DFT results

Task: estimate the r²SCAN result for Nb5Mn (P4/mmm).
Answer: lattice constant a 3.197 Å, lattice constant c 9.828 Å, density 8.587 g/cm³, mean distance to the nearest neighbour 2.761 Å and shortest distance between two atoms 2.706 Å

Q: What does PBEsol give for Ti3CrN4 (R-3m)?
A: The lattice constant a is 2.973 Å and the lattice constant c is 28.41 Å.

Q: What does r2SCAN+D3(BJ) give for Te on the S site in Se2S (C2) (site fraction 1/18)?
A: The lattice constant a is 7.384 Å, the lattice constant b is 4.504 Å, the lattice constant c is 4.826 Å, the mean distance from the doped site to its 2 nearest neighbours is 2.557 Å and the change in volume per atom is 1.174 %.

Q: What does r²SCAN give for Cu on the Cd site in hexagonal cadmium telluride (site fraction 1/18)?
A: The lattice constant a is 4.598 Å, the lattice constant c is 7.557 Å, the mean distance from the doped site to its 4 nearest neighbours is 2.604 Å and the change in volume per atom is -1.941 %.

Q: What does r²SCAN give for Li on the Ga site in Zr2GaC (R3m) (site fraction 1/7)?
A: The lattice constant a is 3.322 Å, the lattice constant c is 21.51 Å, the mean distance from the doped site to its 13 nearest neighbours is 3.110 Å and the change in volume per atom is 0.505 %.

Task: estimate the r²SCAN result for FeCo2NiSe6 (R3).
Answer: lattice constant a 6.023 Å and lattice constant c 15.91 Å

Q: What does r²SCAN give for Ga on the Al site (site 1 of 2) in MgFeRh4Al2 (P4/mmm) (site fraction 1/8)?
A: The lattice constant a is 4.244 Å, the lattice constant c is 6.006 Å, the mean distance from the doped site to its 8 nearest neighbours is 2.583 Å and the change in volume per atom is 0.114 %.

Task: estimate the r²SCAN result for C on the O site in nickel oxide (Fm-3m) (site fraction 1/16) (remark: not the ground state).
Answer: lattice constant a 4.172 Å, mean distance from the doped site to its 6 nearest neighbours 2.004 Å and change in volume per atom -1.173 %

Q: What does r²SCAN give for Nb8AgAu23 (I4mm)?
A: The lattice constant a is 8.228 Å and the lattice constant c is 16.52 Å.

Q: What does PBEsol give for MnFe5Co2 (Cmm2)?
A: The lattice constant a is 2.771 Å, the lattice constant b is 3.942 Å, the lattice constant c is 15.83 Å, the density is 8.683 g/cm³, the mean distance to the nearest neighbour is 2.406 Å and the shortest distance between two atoms is 2.399 Å.

Task: estimate the PBEsol result for Dy on the Y site in YZr11 (P6/mmm) (site fraction 1/4).
Answer: lattice constant a 10.07 Å, lattice constant c 3.130 Å, mean distance from the doped site to its 14 nearest neighbours 3.382 Å and change in volume per atom -0.119 %

Q: What does r²SCAN give for Y on the In site (6-fold site) in Ni2In3 (P-3m1) (with 16.7% yttrium)?
A: The lattice constant a is 4.506 Å, the lattice constant c is 5.223 Å, the mean distance from the doped site to its 6 nearest neighbours is 2.716 Å and the change in volume per atom is 4.384 %.

Q: What does r²SCAN give for Ba substituting for K (12-fold site) in K8Na3Tl13 (R-3m) (1 in 8)?
A: The lattice constant a is 11.25 Å, the lattice constant c is 23.05 Å, the mean distance from the doped site to its 12 nearest neighbours is 3.767 Å and the change in volume per atom is 0.740 %.

Task: estimate the r²SCAN result for Sc2RuNi (P4/mmm).
Answer: lattice constant a 3.199 Å and lattice constant c 6.233 Å

Task: estimate the HSE06 result for Ge5Si (C2/m).
Answer: lattice constant a 13.22 Å, lattice constant b 3.992 Å, lattice constant c 11.27 Å, density 4.831 g/cm³, mean distance to the nearest neighbour 2.423 Å and β of the conventional cell 115.2 °

Q: What does r²SCAN give for Cd on the Ti site (next to 9 Pd and 5 Ti) in Ti3Pd5 (P4/mmm) (with 16.7% cadmium)?
A: The lattice constant a is 3.262 Å, the lattice constant c is 11.65 Å, the mean distance from the doped site to its 14 nearest neighbours is 2.941 Å and the change in volume per atom is 0.980 %.